| Crystal | Symmetry | System | Method | Remark | Result |
|---|---|---|---|---|---|
| orthorhombic Sn2Cs2Br3I3 | Pmmm, no. 47 | biaxial ε∥ = +1.5%, (001) plane | LDA | - | volume 42.2 Å³/atom |
| rhombohedral BiSbSe2Te | R3m, no. 160 | - | LDA | - | shear modulus (Hill average) 28.43 GPa; Young's modulus (Hill average) 70.96 GPa; elastic constant C11 93.17 GPa; elastic constant C12 27.69 GPa; elastic constant C13 31.90 GPa |
| rhombohedral TiHfPb2O6 | R3m, no. 160 | - | SCAN | doubtful: it includes the strain energy of another functional's geometry | energy relative to the P4/mmm structure -30.43 meV/atom |
| In2GaPSb2 | I-4m2 | +2% uniaxial strain along [001] | r²SCAN | - | energy relative to the unstrained cell 2.022 meV/atom; uniaxial stress, positive in tension 1.106 GPa |